CdAl4Sb4Se (R3m, no. 160)
functional: HSE06
E_form: -0.4 eV per atom

Ru3Pt (Pm-3m, no. 221)
functional: RPA@PBEsol
remark: doubtful: it includes the strain energy of another functional's geometry
E_form: 0.0 eV per atom

Ge5Si2C (Cmm2, no. 35)
functional: PBEsol
E_form: 0.3 eV per atom

Ag2NaAsSe4 (I-4)
functional: r2SCAN+D3(BJ)
E_form: -0.3 eV per atom